Computed values

Formula  Space group  Method  Formation energy [eV/atom]
Ta5W2C5  P4/nmm  DFT-r2SCAN  -0.57
HfTi5C4  C2/m  DFT-r2SCAN  -0.81